First-principles data

V5B6 in Cmmm, Fe substituting for V (site 2 of 3), 1 in 20 | DFT (r2SCAN) | ΔE_sub 1.76 eV
Fe2CoAl in Pmmm, Si_Al defect, 1/8 substitution | MACE-MPA-0 (machine-learned potential) | ΔE_sub -0.28 eV
AgCu6 in I4/mmm, Li_Ag defect, 1/5 substitution | hybrid DFT (HSE06) | ΔE_sub -0.66 eV
ilmenite-type zinc metagermanate in R-3, Au_Zn defect, 1/8 substitution | DFT-PBEsol (remark: doubtful: two programs disagree under PBEsol) | ΔE_sub 5.24 eV
Zr3Pt4Si4 in C2/m, Ga_Si defect (next to 6 Pt and 3 Zr), 1/12 substitution | PET-MAD-S 1.6 (machine-learned potential) | ΔE_sub 0.08 eV
molybdenum phosphide in P3m1, Nb_Mo defect, 1/18 substitution | PET-MAD-S 1.6 (machine-learned potential) | ΔE_sub -0.66 eV
FeSi in Pm-3m, Sn substituting for Fe, 1 in 16 | SevenNet-0 (machine-learned potential) | ΔE_sub 3.69 eV
SrZn2 in P63/mmc, Al_Zn defect (6-fold site), 1/24 substitution | hybrid DFT (HSE06) | ΔE_sub -0.29 eV
In4As3Sb in P-4m2, Sn substituting for As (site 2 of 2), 1 in 12 | DFT-PBEsol | ΔE_sub 1.10 eV
Ge3Si3C4 in Imm2, In substituting for Ge (site 1 of 3), 1 in 15 | DFT (r2SCAN) | ΔE_sub 0.28 eV
TiS in P-6m2, Br substituting for S, 1 in 18 | DFT (r2SCAN) | ΔE_sub 2.34 eV
osmium tetrachloride in Cmmm, Bi_Os defect, 1/6 substitution | HSE06+D3(BJ) (remark: doubtful: it includes the strain energy of another functional's geometry) | ΔE_sub -0.93 eV
AgCuAl2 in P3m1, Ga_Al defect (next to 3 Ag and 9 Al), 1/18 substitution | hybrid DFT (HSE06) | ΔE_sub 0.11 eV
Pd3Tl2Se2 in R-3m, Te_Se defect, 1/8 substitution | LAK (remark: doubtful: it includes the strain energy of another functional's geometry) | ΔE_sub 0.24 eV
L12 Ni3Sn in Pm-3m, W substituting for Sn, 1 in 8 | BLYP (remark: doubtful: it includes the strain energy of another functional's geometry) | ΔE_sub -0.31 eV
Co3NiAs3S5 in R3, Cr_Co defect, 1/6 substitution | r2SCAN+rVV10 | ΔE_sub 0.05 eV